NbRhGe (space group F-43m), n-type carriers by HSE06+SOC -> thermopower S with 1e+18 carriers/cm³ at 600 K -523 uV/K, thermopower S with 1e+19 carriers/cm³ at 600 K -327 uV/K, thermopower S with 1e+20 carriers/cm³ at 600 K -150 uV/K, thermopower S with 1e+21 carriers/cm³ at 600 K -48 uV/K
CuGaCl4 (space group P-42c), p-type transport by r²SCAN+SOC (remark: The holes are so heavy that they may hop rather than move in bands, which the calculation assumes) -> thermopower S with 1e+18 carriers/cm³ at 600 K 851 uV/K, thermopower S with 1e+19 carriers/cm³ at 600 K 652 uV/K, thermopower S with 1e+20 carriers/cm³ at 600 K 454 uV/K, thermopower S with 1e+21 carriers/cm³ at 600 K 259 uV/K
2H-GaP, n-type carriers by r²SCAN+SOC -> thermopower S with 1e+18 carriers/cm³ at 600 K -703 uV/K, thermopower S with 1e+19 carriers/cm³ at 600 K -505 uV/K, thermopower S with 1e+20 carriers/cm³ at 600 K -309 uV/K, thermopower S with 1e+21 carriers/cm³ at 600 K -126 uV/K
Ga2Ti2O7 (space group P2_1/c), p-type transport by HSE06+SOC -> thermopower S with 1e+18 carriers/cm³ at 600 K 696 uV/K, thermopower S with 1e+19 carriers/cm³ at 600 K 498 uV/K, thermopower S with 1e+20 carriers/cm³ at 600 K 303 uV/K, thermopower S with 1e+21 carriers/cm³ at 600 K 130 uV/K
ordered Sn0.75Ge0.25Te (space group R3m), p-type transport by HSE06+SOC -> thermopower S with 1e+18 carriers/cm³ at 600 K 183 uV/K, thermopower S with 1e+19 carriers/cm³ at 600 K 225 uV/K, thermopower S with 1e+20 carriers/cm³ at 600 K 162 uV/K, thermopower S with 1e+21 carriers/cm³ at 600 K 62 uV/K
Sn3SeS3 (space group P21/m), electrons by HSE06+SOC -> thermopower S with 1e+18 carriers/cm³ at 600 K 4 uV/K, thermopower S with 1e+19 carriers/cm³ at 600 K -193 uV/K, thermopower S with 1e+20 carriers/cm³ at 600 K -190 uV/K, thermopower S with 1e+21 carriers/cm³ at 600 K -94 uV/K
La4Bi2O9 (space group P1), p-type transport by HSE06+SOC -> thermopower S with 1e+18 carriers/cm³ at 600 K 721 uV/K, thermopower S with 1e+19 carriers/cm³ at 600 K 523 uV/K, thermopower S with 1e+20 carriers/cm³ at 600 K 324 uV/K, thermopower S with 1e+21 carriers/cm³ at 600 K 126 uV/K
ZnSnSbAs (space group Cc), n-type carriers by HSE06+SOC -> thermopower S with 1e+18 carriers/cm³ at 600 K -240 uV/K, thermopower S with 1e+19 carriers/cm³ at 600 K -159 uV/K, thermopower S with 1e+20 carriers/cm³ at 600 K -122 uV/K
Ca2Si5N8 (space group Cc), p-type transport by r²SCAN+SOC -> thermopower S with 1e+18 carriers/cm³ at 600 K 753 uV/K, thermopower S with 1e+19 carriers/cm³ at 600 K 554 uV/K, thermopower S with 1e+20 carriers/cm³ at 600 K 356 uV/K, thermopower S with 1e+21 carriers/cm³ at 600 K 158 uV/K
ZrNiSi (space group Pnma), n-type carriers by r²SCAN+SOC (remark: The undoped crystal's own electrons and holes change the coefficient by 10 μV/K or more up to 10²¹ per cm³ at 300 K, up to 10²¹ at 600 K and up to 10²¹ at 900 K, and the second set's often at heavier doping and lower temperature too. Those values hang on the overlap, and on giving electrons and holes the same relaxation time. HSE06 gives these bands no gap) -> thermopower S with 1e+18 carriers/cm³ at 600 K -54 uV/K, thermopower S with 1e+19 carriers/cm³ at 600 K -54 uV/K, thermopower S with 1e+20 carriers/cm³ at 600 K -60 uV/K, thermopower S with 1e+21 carriers/cm³ at 600 K -83 uV/K
hexagonal WSi2 (space group P6222), holes by HSE06+SOC -> thermopower S with 1e+18 carriers/cm³ at 600 K 117 uV/K, thermopower S with 1e+19 carriers/cm³ at 600 K 365 uV/K, thermopower S with 1e+20 carriers/cm³ at 600 K 206 uV/K, thermopower S with 1e+21 carriers/cm³ at 600 K 83 uV/K
Ba2Lu2O5 (space group Ima2), p-type transport by r²SCAN+SOC -> thermopower S with 1e+18 carriers/cm³ at 600 K 674 uV/K, thermopower S with 1e+19 carriers/cm³ at 600 K 476 uV/K, thermopower S with 1e+20 carriers/cm³ at 600 K 282 uV/K, thermopower S with 1e+21 carriers/cm³ at 600 K 126 uV/K
TiSiO4 (space group F-43m), n-type carriers by r²SCAN+SOC -> thermopower S with 1e+18 carriers/cm³ at 600 K -824 uV/K, thermopower S with 1e+19 carriers/cm³ at 600 K -625 uV/K, thermopower S with 1e+20 carriers/cm³ at 600 K -427 uV/K, thermopower S with 1e+21 carriers/cm³ at 600 K -230 uV/K
BaPt2S3 (space group P4_12_12), n-type carriers by r²SCAN+SOC (remark: The undoped crystal's own electrons and holes change the coefficient by 10 μV/K or more up to 10¹⁸ per cm³ at 900 K, and the second set's often at heavier doping and lower temperature too. Those values hang on the gap, and on giving electrons and holes the same relaxation time. r2SCAN usually makes a gap too narrow. HSE06 gives these bands a gap of 2.06 eV) -> thermopower S with 1e+18 carriers/cm³ at 600 K -722 uV/K, thermopower S with 1e+19 carriers/cm³ at 600 K -524 uV/K, thermopower S with 1e+20 carriers/cm³ at 600 K -326 uV/K, thermopower S with 1e+21 carriers/cm³ at 600 K -129 uV/K
PdSe6Br2 (space group P-1), p-type transport by r²SCAN+SOC (remark: The undoped crystal's own electrons and holes change the coefficient by 10 μV/K or more up to 10¹⁹ per cm³ at 900 K, and the second set's often at heavier doping and lower temperature too. Those values hang on the gap, and on giving electrons and holes the same relaxation time. r2SCAN usually makes a gap too narrow. HSE06 gives these bands a gap of 1.60 eV) -> thermopower S with 1e+18 carriers/cm³ at 600 K 639 uV/K, thermopower S with 1e+19 carriers/cm³ at 600 K 444 uV/K, thermopower S with 1e+20 carriers/cm³ at 600 K 253 uV/K, thermopower S with 1e+21 carriers/cm³ at 600 K 102 uV/K
BiTe2 (space group C2/m), electrons by HSE06+SOC -> thermopower S with 1e+18 carriers/cm³ at 600 K -64 uV/K, thermopower S with 1e+19 carriers/cm³ at 600 K -199 uV/K, thermopower S with 1e+20 carriers/cm³ at 600 K -133 uV/K, thermopower S with 1e+21 carriers/cm³ at 600 K -44 uV/K